Computed values

| formula | system | theory | remark | result |
|---|---|---|---|---|
| elementary step MoOCl₄* → MoCl₄* + O* on Al-covered Mo(321) with 5.4 preadsorbed Al atoms per nm² | 1.11 nm² surface supercell | r²SCAN+rVV10//rev-vdW-DF2 | the same calculation in rev-vdW-DF2 missed its lab check on clean surfaces' barriers; an adsorbed state may be short-lived; it may split as it lands | barrier height from the adsorbed reactant to the transition state 0.49 eV |
| elementary step N₂H₄* → NH₂NH* + H* on Cl-covered Rh(211) with 5.6 preadsorbed Cl atoms per nm² | 1.07 nm² surface supercell | r²SCAN+rVV10//rev-vdW-DF2 | the same calculation in rev-vdW-DF2 missed its lab check on clean surfaces' barriers; the layer rearranges into a higher form than its reference, and a lower one may exist; the slab's lower magnetic state isn't used | barrier height from the adsorbed reactant to the transition state 1.04 eV; E_a of the reverse step, with the products adsorbed apart as the reference 0.92 eV; ΔΔE_TS (covered − clean, each vs. gas phase) 0.22 eV |
| surface reaction Ir(CH₂CHCH₂)(CO)₃_ads → Ir(CH₂CCH₂)(CO)₃_ads + H_ads on Ir(211) with 5.5 × 10¹⁴ cm⁻² of preadsorbed H | 1.82 nm² surface supercell | optB88-vdW//rev-vdW-DF2 | the same calculation in rev-vdW-DF2 missed its lab check on clean surfaces' barriers; an adsorbed state may be short-lived; it may split as it lands | barrier height from the adsorbed reactant to the transition state 0.34 eV |
| reaction chd* → cyclo[CH2CHCHCHCHCH]* + H* on Ru(0001) precovered with 1.3 hfac per nm² | 1.59 nm² cell, chd: 1,3-cyclohexadiene, hfac: hexafluoroacetylacetonate | RPBE//rev-vdW-DF2 | - | barrier height from the adsorbed reactant to the transition state 0.09 eV |
| the reaction Ni(iPr-dad)2* → Ni(CH3CH(CH3)NCHCHNC(CH3)CH3)(iPr-dad)* + H* on Al/Ni-terminated NiAl(110) precovered with 21.9 Ni per nm² | 1.64 nm² cell, iPr-dad: 1,4-diisopropyl-1,4-diazabutadiene | optB88-vdW//rev-vdW-DF2 | the same calculation in rev-vdW-DF2 missed its lab check on clean surfaces' barriers | barrier height from the adsorbed reactant to the transition state 0.76 eV; saddle-point energy with respect to the gaseous reactant -2.15 eV |